formula & symmetry & theory & remark & magnetization M [μ_B/atom] \\
\hline
SrZnF₄ & I4₁/a & DFT-r2SCAN & - & 0.00 \\
La₃Pd₆Ga₂ & Im-3m & DFT-r2SCAN & the magnetic order is undecided & 0.00 \\
Sm₂PdO₄ & I4/mmm & DFT-r2SCAN & 4f moments left out & 0.00 \\
CuAl₂Cr₃S₈ & R3m & DFT-r2SCAN & - & 0.00 \\